According to PBEsol, Na3Ag3As2 [R-3m, rhombohedral] (uniaxial [1-100] strain of +2.4%) has a V/N of 23 A^3/atom.
According to HSE06, Ca2AuO2Cl [R-3m, rhombohedral] (biaxial ε∥ = -1%, (0001) plane) has a V/N of 19 A^3/atom.
At the DD-r2SCANH level, C2H6Zn [P21/c] (at 2 GPa) shows a calculated band gap Eg of 6.8 eV.
According to MS-B86bl, MgHgZnTe3 [Imm2, orthorhombic] has an average electron effective mass of 0.08 mₑ.
According to AK13, nitrogen(IV) oxide (NO2) [P-1, triclinic] (remark: doubtful) has an average electron effective mass of 6.27 mₑ.
According to HSE06, low-temperature monoclinic BaBiO3 [P21/c] has a calculated minimum direct band gap of 1.586 eV.
According to HSEsol, magnesium aluminium oxide (MgAl2O4) [R3m, rhombohedral] has an average electron effective mass of 0.43 mₑ.
At the optB86b-vdW level, WTiCrC3 [P3m1, trigonal] shows a D(E) averaged from about 0.4 eV below to about 0.4 eV above EF of 0.555 states/eV per atom, a spin polarization near EF of 10.32 % and a largest single-site spin moment (m_max) of 0.337 Bohr magnetons.
At the r²SCAN level, YRuPO [P4/nmm, tetragonal] shows a calculated band gap Eg of 0.0 eV.
At the PBEsol+SOC level, Cu2CoAl3 [P4/mmm, tetragonal] shows a D(E) averaged from about 0.2 eV below to about 0.2 eV above EF of 0.361 states/eV per atom, a largest single-site spin moment (m_max) of 0.416 Bohr magnetons and a max. abs. orbital moment on a single atom of 0.019 Bohr magnetons.
According to r²SCAN, AlTaN2O [P4mm, tetragonal] (at 10 gigapascals) has a V/N of 13 A^3/atom.
At the PBEsol level, ordered Cd0.25Zn0.5Hg0.25Te [I-4, tetragonal] shows a V/N of 31 A^3/atom.
At the r2SCAN+rVV10 level, Pb3GeSe4 [R-3m] shows a theoretical density of 7.001 g/cm3, a mean nearest-neighbour (NN) spacing of 2.668 Å, a length of lattice vector a of 8.093 Å and a unit-cell parameter c of 25.34 Å.
According to vdW-DF-C09, CoNi2Ga [P4/mmm, tetragonal] has a D(E) averaged from about 0.2 eV below to about 0.2 eV above EF of 1.114 states/eV per atom, a mean Fermi speed of 2.069 10⁵ m/s, a spin polarization near EF of -63.07 % and a largest single-site spin moment (m_max) of 1.160 Bohr magnetons.
According to PBEsol+D3(BJ), Ag2HgSnTe4 [Pmm2, orthorhombic] has a D(E) averaged from about 0.4 eV below to about 0.4 eV above EF of 0.260 states/eV per atom.
At the HSE06 level, Al4ZrGeO10 [Amm2] shows a calculated band gap Eg of 5.8 eV.